Simulation summary

According to HISS+SOC, the (010) surface of In2PSb (Cm) (4.4 Å film) has an IP of 5.63 eV. According to HSE06, YSeF(10-10) (P63/mmc, #194) (t_film = 10.5 Å) has an IP of 6.87 eV. According to LDA, the (110) surface of CdSbO2Cl (P21/m) (13.2 Å film) has an IP of 6.59 eV. At the HSE06 level, SrYAgSSe2(110) (Cmcm, #63) (t_film = 3.9 Å) shows an IP of 5.22 eV. According to BLYP, VMoO5(010) (Cm, #8) (t_film = 3.7 Å) has an IP of 5.10 eV. At the PBEsol level, CdHgZnS3(100) (P21, #4) (t_film = 12.0 Å) shows an IP of 5.84 eV. According to r2SCAN, MoO2(311) (Fm-3m, #225) (t_film = 8.9 Å) has an IP of 4.89 eV. According to rev-vdW-DF2, a 2D form of Pb2CdI6 (P-31m, #162) (2 layers thick) has an IP of 6.44 eV. According to HSE06, Cd4SnSe5(100) (I4/mmm, #139) (t_film = 8.1 Å) (remark: doubtful: this k-mesh is coarse for a metal) has an IP of 5.58 eV. According to r2SCAN+rVV10, the (001) surface of Tl3ClBr2 (Immm) (13.7 Å film) has an IP of 5.62 eV. At the HSE06 level, RbAuSeS2(110) (C2/c, #15) (t_film = 10.9 Å) shows an IP of 5.78 eV. According to r2SCAN, a 2D form of VCl3 (R-3, #148) (1L) has an IP of 6.53 eV. According to r2SCAN+D3(BJ)-ATM, CaYO2Cl(010) (C2/m, #12) (t_film = 3.9 Å) has an IP of 5.74 eV. At the WC level, Ca2AuO2Br(11-20) (R-3m, #166) (t_film = 7.5 Å) shows an IP of 4.07 eV. At the MS0 level, Fr4HfTe4(110) (I-42m, #121) (t_film = 5.5 Å) shows an IP of 3.78 eV. According to WC, the (010) surface of SrTlO2Br (P21/m) (8.7 Å film) has an IP of 5.36 eV. According to r2SCAN, a gold-for-copper substitution in a sheet of Cu2SnCl6 (substitution level 1/8) has an IP of 6.06 eV. At the r2SCAN level, SrS2(010) (C2/c, #15) (t_film = 6.7 Å) shows an IP of 4.08 eV. At the r2SCAN level, a (001) film of GeTe2 (about 12 Å thick, with Se for the outermost Te) shows an IP of 5.48 eV. At the HSE06 level, KTlCu2Cl4(010) (I222, #23) (t_film = 11.0 Å) shows an IP of 6.81 eV. According to rVV10, a 2D form of Sn3Ge2Se10 (C2/m, #12) (2 layers thick) has an IP of 5.96 eV. At the HLE16 level, a 2D form of WMo3Se4Te4 (Cm, #8) (1L) (remark: doubtful) shows an IP of 6.70 eV. At the PBEsol level, MgTe2(010) (Pnnm, #58) (t_film = 17.6 Å) shows an IP of 4.74 eV. At the PBEsol level, CaMgF4(001) (C2/c, #15) (t_film = 7.8 Å) shows an IP of 7.53 eV. At the LDA level, a neutral selenium vacancy defect (4-fold site) in a sheet of ScSe2 (36-atom simulation cell) shows an IP of 6.06 eV. According to PBEsol, the (010) surface of CaLaCuTe3 (P21/m) (6.4 Å film) has an IP of 4.24 eV. At the PBEsol level, InAlBi2(110) (I-42d, #122) (t_film = 9.3 Å) shows an IP of 4.28 eV. At the r2SCAN level, Eu2H3Br(11-20) (P-3m1, #164) (t_film = 5.9 Å) shows an IP of 1.88 eV. At the r2SCAN level, the (11-20) surface of KMnSbI6 (P312) (15.1 Å film) shows an IP of 6.15 eV. According to TPSS, Mg2SSe(100) (Pmmn, #59) (t_film = 5.6 Å) has an IP of 4.65 eV. According to HSE06, SrV3O8(100) (C2/m, #12) (t_film = 4.3 Å) (remark: doubtful: differences from other cells or methods may come from unequal k-meshes, smearings or other settings) has an IP of 7.05 eV. At the HISS level, SrCaCu2P2(11-20) (P-3m1, #164) (t_film = 4.0 Å) (remark: doubtful: this k-mesh is coarse for a metal) shows an IP of 4.03 eV.